Simulation summary

Formula, Case, Method, Optical constant n of the film at a wavelength of 193 nm, Optical constant k of the film at 193 nm
triclinic copper tungstate, "gap: G0W0, wavelength: 193, period: 100, width: 30, height: 150", "r2SCAN+U with the gap of VASP's G0W0@r2SCAN, with independent particles", 1.78, 1.35